HfO2, (100) film, about 8 Å thick, with Se for the outermost O
functional: PBE
ionization potential: 5.65 eV